DFT results

Within r²SCAN+U, MnPdF4 (Cmmm) is found to have a lead of parallel spins over the best other order of 34 meV per magnetic atom.
Co2PO4F (No. 141) was studied in r²SCAN+rVV10, where its lead of parallel spins over the best other order equals -21 meV per magnetic atom.